Calculated properties

We ran r²SCAN on a Ga atom (bonded to 4 O; 2.73 Å from the defect) at an O vacancy (charge +2; the missing O was bonded to 1 In, 1 Ga and 2 Zn; nearest metals Zn at 2.6 Å, In at 2.6 Å, Ga at 2.7 Å, Zn at 2.8 Å and Ga at 3.2 Å) in amorphous phase of In-Ga-Zn-O with 1:1:4 cation stoichiometry (remark: not checked against measurements; a learned potential made the glass; without the cell's charged background, about 0.2 eV higher per unit of positive charge; with the core hole its sign may differ) and found that its initial-state Ga 1s binding-energy shift (relative to its element's mean in the defect-free film) is 0.45 eV and its initial-state Ga 1s binding-energy shift (relative to the same atom without the defect) is 0.35 eV.
When a substitutional cobalt impurity in germanium (Ge) (at the measured lattice, charge -1, spin 1, about C3v symmetry, nucleus: Ge with 4 Ge at 2.44 to 2.46 Å, 3.99 Å from the atom with the most spin, mean of 3 alike) is calculated with r2SCAN on HSE06 geometries (remark: sensitive to the k-mesh), the net spin on the atom (in its Voronoi cell) is -0.007 electrons.